Calculated properties

* low-density amorphous structure of InGaZnO4 at 5.24 grams per cubic centimetre, Zn atom (bonded to 4 O at 1.93 to 2.03 Å) (the lower in coupling of 2 such), defect-free, quenched sample 5: r²SCAN with semicore states (remark: such values missed their lab check; a learned potential made the glass) ⁶⁷Zn NMR quadrupolar coupling parameter C_Q -20.2 MHz